m-phase ZrO2 with P21/c symmetry (in-plane cell vectors of the polar phase's (011) plane scaled by -2% biaxial strain, own orientation of lowest energy) was studied in DFT (PBEsol) (remark: not checked against measurements), where its average clamped static dielectric constant equals 22.6, its static permittivity normal to the film (at fixed strain, with its long axis at about 45° to the film's normal, its twofold axis in the film's plane and the normal within its acute angle) equals 20.6, its orientationally averaged ε∞ equals 5.29, its lowest principal clamped static permittivity ε^S equals 17.7, its ε2^S (static, ε1^S ≤ ε2^S ≤ ε3^S, principal values) equals 23.1 and its largest principal static dielectric constant at fixed strain equals 26.9.

The La_Hf defect in ordered Hf0.5Zr0.5O2 (space group No. 7) (polar orthorhombic phase, Hf and Zr in alternate (001) planes, charge +1, spin 1, about C1 symmetry, nucleus: O with 1 O at 2.08 Å, 1 Hf at 2.11 Å, 1 Zr at 2.12 Å and 1 La at 2.32 Å, 5.25 Å from the atom with the most spin) was studied in r2SCAN on HSE06 geometries (remark: a lower, rearranged state exists; the defect's images may have set the spin's place; in a test radical the isotropic part was over 25% off the all-electron value), where its ¹⁷O isotropic hyperfine coupling constant equals -40.8 MHz and its ¹⁷O anisotropic hfi parameter (A∥ − a)/2 equals -40.8 MHz.

gaseous Mo(NtBu)2(OH)2 (name: bis(tert-butylimido)dihydroxomolybdenum) was studied in PBE0-D3(BJ)//ωB97X-D3(BJ) (remark: not checked against measurements), where its vertical ionisation energy (VIE) equals 8.27 eV, its adiabatic IP equals 7.41 eV, its adiabatic EA equals 0.70 eV and its anion vertical detachment energy equals 1.83 eV.

An O atom (bonded to 1 Ga and 2 Zn; 3.42 Å from the defect) at an O vacancy holding two H (charge +2; as one H on metal and a hydroxyl; the missing O was bonded to 2 In and 2 Ga; nearest metals Ga at 1.8 Å, In at 2.0 Å, Ga at 2.4 Å, In at 2.6 Å and In at 3.7 Å) in a-InGaZnO4 cooled at a rate of 270 × 10¹² K/s was studied in LAK on r2SCAN geometries (remark: such values missed their lab check; a learned potential made the glass), where its ¹⁷O C_Q equals 5.00 MHz.

the reaction Rh(CH2CHCH)* → Rh* + CH2CHCH* on Rh(111) was studied in r2SCAN+rVV10//rev-vdW-DF2 (remark: this method puts whole depositions too far uphill; the slab's lower magnetic state isn't used), where its ΔE_rxn (species adsorbed separately) equals 0.47 eV.

Within HISS, defect complex of an oxygen vacancy and an added nitrogen atom near the a-Al2O3/a-InGa3Zn2O8 heterointerface (distance from interface 2 into the amorphous InGa3Zn2O8: 0.8 Å) (remark: one site in one model; a metastable level in HSE06; includes a wider rearrangement of the stack; the same calculation in HSE06 missed its lab check) is found to have an Et − Ev (+3/+2), a-InGa3Zn2O8 of 2.30 eV and an Et − Ev (+2/+1), a-InGa3Zn2O8 of 1.72 eV.

Within optB88-vdW//r2SCAN+rVV10, the reaction MoCl5 → MoCl4* + Cl* at a full inhibitor layer of 3-hexyne (bound by hexyne → C6H9* + ½ H2; 3.3 per nm²) on pristine Mo(110) (cell footprint 1.54 nm²) (remark: not checked against measurements; a product has no bond to the surface, and might desorb) is found to have a ΔEr for forming the adsorbed products from the non-interacting reactants of -1.94 eV.

An I atom (in HfI3; bonded to Hf, and to Hf of the surface; accepting 2 H bonds from O; one of 2 alike) of the adsorbed product of the step O-H* + HfI4 → O-HfI3* + HI on hydroxylated monoclinic HfO2(-111) surface (2.3 terminal OH/nm², 2.3 bridging OH/nm²) (θ = 0.76 nm⁻²) was studied in r2SCAN ΔSCF on r2SCAN+rVV10 geometries (remark: its lab check passed, but had no case like this; the product may have lower forms), where its I 3d5/2 core-level binding energy (CLBE, from the surface's pre-adsorption vacuum level, aligned to one measured peak) equals 624.06 eV.

the gas-phase oxidative addition Rh(MeCp) + H2 → RhH2(MeCp) was studied in PBE0-D3(BJ)//ωB97X-D3(BJ) (remark: the same calculation in ωB97M-V missed its lab check on transition metals' reaction enthalpies), where its reaction enthalpy ΔHr (298 K) equals -123.5 kJ mol⁻¹.

An S atom (in F2S, which has no bond to the surface; bonded to 2 F) of reacted SF6 (split into F2S (with no bond to the surface) and 4 × F (on Ti)) on bare TiN(100) (coverage 0.86 per nm²) was studied in PBEsol ΔSCF on r2SCAN+rVV10 geometries (remark: not checked against measurements; other products may be lower; a charge-transfer final state, so the main line may lie higher), where its ΔBE(S 2p3/2) vs. S bonded to 6 F in gas-phase SF6, after adding the work function Φ of the adsorbate-free surface equals -11.98 eV.

An O atom (bonded to 2 In and 2 Zn at 2.01 to 2.22 Å) in amorphous oxide with a metal composition of In:Ga:Zn = 1:1:4 (no defects, quench #1) was studied in r2SCAN with semicore states (remark: such values missed their lab check; a learned potential made the glass), where its ¹⁷O C_Q equals 2.15 MHz.

Within r2SCAN+rVV10//rev-vdW-DF2, the sublimation 2 HfCl4(s) → Hf2Cl8(g) (chain structure, space group P2/c, 2 formula units per primitive cell) (remark: the same calculation in rev-vdW-DF2 missed its lab check on differences between like compounds) is found to have a sublimation energy at 0 K without ZPE of 179.5 kJ mol⁻¹ and a ΔH_sub(298 K) of 174.6 kJ mol⁻¹.

The initial uptake of SiCl4 with no inhibitor on bare Ge(100) in the p(2×2) buckled-dimer reconstruction relative to OH-terminated amorphous SiO2 (4.1 groups/nm²) (precursor pressure of 10 Pa) was studied in transition-state theory on optB88-vdW//r2SCAN+rVV10 (no better than guessing on published processes) (remark: r2SCAN+rVV10 missed its lab check on sticking probabilities; first steps on ideal surfaces, not a film's selectivity; one patch of a glass that a learned potential made; the limits are for a further step that takes 1 s or no time; the reference surface relaxed to a lower form; the slab has a lower form; this approach missed its lab check on selectivity; uptake on bare Ge may be too low), where its lower limit of log₁₀[r_uptake(bare Ge)/r_uptake(SiO2)] at 400 °C equals 3.9, its lower limit of log₁₀[r_uptake(bare Ge)/r_uptake(SiO2)] at 500 °C equals 2.0, its lower limit of log₁₀[r_uptake(bare Ge)/r_uptake(SiO2)] at 600 °C equals 0.5, its upper bound on log₁₀[r_uptake(bare Ge)/r_uptake(SiO2)] at T = 400 °C equals 5.1, its upper bound on log₁₀[r_uptake(bare Ge)/r_uptake(SiO2)] at T = 500 °C equals 4.7 and its upper bound on log₁₀[r_uptake(bare Ge)/r_uptake(SiO2)] at T = 600 °C equals 4.4.

Within rev-vdW-DF2, the reaction Ni(dmap)2* → Ni(dmap)* + dmap* on Ni(111) (dmap: 1-dimethylamino-2-propoxide) (remark: this method puts whole depositions too far uphill) is found to have a ΔE_rxn (species adsorbed separately) of -0.45 eV.

F on O's site in a stack of orthorhombic Hf0.5Zr0.5O2 between W(001) electrodes (2.2 Å from the electrode's outer plane at interface 2, at a site bonded to 1 W + 2 Zr, 7.5×10¹³ per cm²) was studied in hybrid DFT (HSE06) (remark: one site in one model), where its Bader electrons gained by the electrode from the defect equals 0.27 and its net Bader charge of the F atom equals -0.82 e.

Within DFT (r2SCAN), V substituting for Ni at the (112) antiphase boundary in NiAl (nickel monoaluminide) (space group No. 221) (one half-crystal displaced by 1/2[11-1] relative to the other) is found to have a magnetic moment of V at the site nearest the fault plane of 1.74 Bohr magnetons and a magnetic moment of the vanadium atom at a site remote from the fault plane of 2.02 Bohr magnetons.